* orthorhombic AuPd$_2$Ti (space group Pmmn): DFT-r2SCAN density of states at the Fermi level 0.50 per eV per atom
* Na8VAs4 (space group Fd-3m): DFT-r2SCAN V local moment 1.24 μB, As local moment -0.06 μB
* triclinic MoTiCa$_2$O$_6$ (space group P$\bar{1}$): r2SCAN+U formation energy relative to the convex hull 5 meV/atom, ρ 4.58 g/cm³
* orthorhombic RhSmGe (space group Pnma): DFT-r2SCAN mean imaginary part of the interband dielectric function from 800 to 2500 nm 30
* Ti6VGa (space group Amm2): DFT-r2SCAN density of states at the Fermi level 0.80 per eV per atom
* monoclinic Ag$_2$SO$_4$F (space group C2): r2SCAN+rVV10 average Bader volume per Ag atom 16.4 Å^3, average Bader volume per S atom 3.4 Å^3, average Bader volume per O atom 12.5 Å^3, average Bader volume per F atom 13.4 Å^3
* Li2CrP2O7 (space group P21): r2SCAN+U electron mass parallel to the b-axis 4.0 m0, electron effective mass along the c axis 5.3 m0
* rhombohedral Tl$_2$KSbBr$_6$ (space group R3): r2SCAN+rVV10 average Bader volume per K atom 21.1 Å^3, average Bader volume per Tl atom 35.6 Å^3, average Bader volume per Sb atom 20.5 Å^3, average Bader volume per Br atom 40.9 Å^3
* orthorhombic Zn$_2$PtZr (space group Cmcm): DFT-r2SCAN reflectivity (450 nm) 51 %, reflectivity (550 nm) 55 %, reflectivity (633 nm) 54 %, reflectivity (650 nm) 54 %
* tetragonal GaAg$_3$Ca$_2$Ge$_4$ (space group P$\bar{4}$m2): DFT-r2SCAN ratio of absorption cross-section to particle volume for a small sphere suspended in water at wavelengths of 400 to 700 nm 15 μm²/μm³, ratio of absorption cross-section to particle volume for a small sphere suspended in water at wavelengths of 700 to 1350 nm 6.1 μm²/μm³
* tetragonal Pt$_4$PdCoFe$_2$ (space group P4mm): DFT-r2SCAN density of states at the Fermi level 0.74 per eV per atom
* hexagonal ZnYSi (space group P$\bar{6}$m2): DFT-r2SCAN principal component of the electric field gradient at the silicon site -0.27 ×10²¹ V/m², asymmetry parameter of the electric field gradient at Si 0.00
* K4Au2SbP (space group Amm2): r2SCAN+rVV10 ΔH$_f$ -0.57 eV atom⁻¹
* tetragonal Rb$_2$AuHF$_6$ (space group I4/mmm): DFT-HSE06 theoretical minimum direct energy gap 4.07 eV, theoretical energy gap including spin-orbit interaction 4.07 eV, theoretical smallest direct gap including spin–orbit coupling (SOC) 4.07 eV
* tetragonal Ga$_4$Au$_3$PdY$_2$ (space group P$\bar{4}$m2): DFT-r2SCAN volume per atom 19.2 Å³ per atom
* hexagonal Ga$_3$PdSr$_2$ (space group P$\bar{6}$m2): DFT-r2SCAN elastic tensor component C$_{11}$ 102 GPa, elastic tensor component C$_{12}$ 44.5 GPa, elastic tensor component C$_{13}$ 35.1 GPa, elastic tensor component C$_{33}$ 52.6 GPa, elastic tensor component C$_{44}$ 24.6 GPa
* triclinic Cu$_2$NiV$_3$P$_6$O$_{24}$ (space group P1): r2SCAN+U nearest-neighbour P–O distance 1.48 angstrom, nearest-neighbour V–O distance 1.81 angstrom, nearest-neighbour Ni–O distance 1.95 angstrom, nearest-neighbour Cu–O distance 2.02 angstrom
* La6IrAg5 (space group Cmmm): DFT-r2SCAN average Bader volume per La atom 23.9 Å^3, average Bader volume per Ir atom 31.8 Å^3, average Bader volume per Ag atom 29.3 Å^3
* Ti5PdPt2 (space group P-4m2): DFT-r2SCAN n(Ti 3d) per atom summed over filled states 2.9, centre of gravity of the occupied Ti 3d states with respect to the Fermi energy -1.69 eV, n(Pd 4d) per atom summed over filled states 9.2, centre of gravity of the occupied Pd 4d states with respect to the Fermi energy -3.94 eV, n(Pt 5d) per atom summed over filled states 8.8, centre of gravity of the occupied Pt 5d states with respect to the Fermi energy -4.24 eV
* IrPd2Bi4 (space group C2/m): DFT-r2SCAN Ir 5d contribution to N(E$_F$) in states per eV per Ir atom 0.58, Pd 4d contribution to N(E$_F$) in states per eV per Pd atom 0.23, Bi 6s contribution to N(E$_F$) in states per eV per Bi atom 0.043, Bi 6p contribution to N(E$_F$) in states per eV per Bi atom 0.40
* cubic Au$_3$Sm$_3$Sb$_4$ (space group I$\bar{4}$3d): r2SCAN+rVV10 Pugh's ratio B/G 1.94, compressional wave velocity 3.83 km s⁻¹, speed of sound (transverse waves) 2.12 km s⁻¹, mean sound speed 2.36 km s⁻¹, Debye temperature θ$_D$ 241 K, κ$_{min}$ 0.53 W/m-K
* Sr5Ca3Te8 (space group R-3m): r2SCAN+rVV10 shear modulus μ 24.5 GPa, Young's modulus (Y) 60.7 GPa, Poisson ratio (ν) 0.24, ρ 4.67 g/cm³, bulk modulus (K) 38.4 GPa, elastic anisotropy (universal index) 0.82
* orthorhombic Sn$_3$Ba$_7$O$_2$ (space group Cmmm): DFT-r2SCAN n(O 2p) per atom summed over filled states 5.3, centre of gravity of the occupied O 2p states with respect to the Fermi energy -3.70 eV
* monoclinic Cr$_3$Mn$_3$O$_8$ (space group C2/m): r2SCAN+U mean net atomic charge of Mn from Bader analysis 1.61 e, mean net atomic charge of Cr from Bader analysis 1.85 e, mean net atomic charge of O from Bader analysis -1.30 e